Calculated properties

| crystal | symmetry | system | theory | result |
|---|---|---|---|---|
| Y3Se2S2 | C2/m | - | PBEsol | resistivity at 300 K 34.1 μΩ cm |
| Zn2SiTe4 | I-4 | temperature: 300 | Boltzmann equation in PET-MAD, on a structure that the potential relaxed and DFT didn't | mean lattice thermal conductivity at 300 K by the Boltzmann equation in a learned potential 5.77 W/(m K); lattice thermal conductivity in its best direction at 300 K by the Boltzmann equation in a learned potential 6.32 W/(m K); lattice thermal conductivity in its worst direction at 300 K by the Boltzmann equation in a learned potential 4.67 W/(m K); ratio of the best direction's lattice thermal conductivity to the worst's at 300 K by the Boltzmann equation in a learned potential 1.35; mean lattice thermal conductivity with one isotope of each element at 300 K by the Boltzmann equation in a learned potential 5.98 W/(m K); mean width of the phonons, as a share of their frequency, at 300 K by the Boltzmann equation in a learned potential 0.87 % |
| Nd3Ta2N6 | I4/mmm | no spin | r²SCAN | volume 14.7 Å³ per atom |
| cubic LAO(2 1 0) surface | Pm-3m | - | r²SCAN | surface energy 1.71 J/m² |